Simulation summary

monoclinic HfO$_{2}$ (P2$_{1}$/c), point defect $\mathrm{S_{O}}$, charge +3, spin 1/2, on the O site with 3 Hf at a mean 2.08 Å, about C1 symmetry, nucleus: O with 1 S at 1.98 Å and 3 Hf at 2.12 to 2.20 Å, 1.98 Å from the atom with the most spin; DD-PBE0 on HSE06 geometries (remark: this charge is never the stable one); ¹⁷O hyperfine coupling (A$_{xx}$ + A$_{yy}$ + A$_{zz}$)/3: -38.1 MHz; b(¹⁷O) in A∥ = a + 2b: -23.7 MHz; C$_{Q}$(¹⁷O): -4.73 MHz; spin density integrated over the atom's Voronoi cell: 0.145 electrons
alpha-quartz SiO$_{2}$ (P3$_{2}$21), $\mathrm{Ge_{Si}}$-$\mathrm{Ge_{Si}}$, charge -1, spin 1/2, about C1 symmetry, nucleus: O with 1 Si at 1.59 Å and 1 Ge at 1.85 Å, 1.85 Å from the atom with the most spin; r2SCAN on HSE06 geometries (remark: this charge is never the stable one; in a test radical the isotropic part was over 25% off the all-electron value); ¹⁷O hyperfine coupling (A$_{xx}$ + A$_{yy}$ + A$_{zz}$)/3: -137 MHz; b(¹⁷O) in A∥ = a + 2b: -25.7 MHz